When Ca2Sr2AsS2Cl [Imm2] is calculated with PBEsol, the orientationally averaged effective hole mass (harmonic average) is 0.411 m₀, the shear modulus (VRH average) is 31.23 GPa, the Hill Young's modulus EH is 76.78 GPa, the νH is 0.229 and the longitudinal sound velocity vl (polycrystalline) is 5.069 km s⁻¹.
When CaSr2Te3 [P-3m1] is calculated with PBEsol, the orientationally averaged effective hole mass (harmonic average) is 0.317 m₀, the shear modulus (VRH average) is 22.73 GPa, the Hill Young's modulus EH is 56.63 GPa, the c11 is 65.46 GPa and the c12 is 19.26 GPa.